r²SCAN + SOC gives holes in Sr2CaSe3 in P-3m1, No. 164 a Seebeck coefficient at 600 K (doping 1e+21 per cm³) of 69 μV/K.